compound & case & functional & remark & bond dissociation energy at 0 K [eV] \\
\hline
vapor-phase Cr(C$_{2}$H$_{4}$)(CO)$_{5}$ splitting into neutral Cr(CO)$_{5}$ and C$_{2}$H$_{4}$ fragments & - & ωB97M-V//ωB97X-D3(BJ) & not checked against measurements & 1.11 \\
gas-phase dissociation Hf(vinyl)(NMe2)3 → Hf(vinyl)(NMe2)2 + NMe2 & - & B2GP-PLYP-D3(BJ)//ωB97X-D3(BJ) & not checked against measurements & 4.27 \\
gas-phase GeH$_{3}$(hmds) → GeH$_{3}$ + hmds & hmds: bis(trimethylsilyl)amido & B2GP-PLYP-D3(BJ)//ωB97X-D3(BJ) & not checked against measurements & 3.93 \\
the gas-phase dissociation TaCl4(NiPr2) → TaCl4 + NiPr2 & - & B2GP-PLYP-D3(BJ)//ωB97X-D3(BJ) & not checked against measurements & 3.58 \\
the gas-phase dissociation Mg(EtCp)(NH2) → Mg(EtCp) + NH2 & - & ωB97M-V//ωB97X-D3(BJ) & not checked against measurements & 3.68 \\
gas-phase dissociation RhCp(vtms) → RhCp + SiMe3(vinyl) & vtms: vinyltrimethylsilane & r²SCAN-D4//ωB97X-D3(BJ) & not checked against measurements & 2.53 \\
gas-phase dissociation MgCp(OSiMe3) → MgCp + OSiMe3 & - & PBE0-D3(BJ)//ωB97X-D3(BJ) & not checked against measurements & 4.74 \\
the gas-phase dissociation Hf(SiH3)(NMe2)3 → Hf(SiH3)(NMe2)2 + NMe2 & - & B2GP-PLYP-D3(BJ)//ωB97X-D3(BJ) & not checked against measurements & 4.52 \\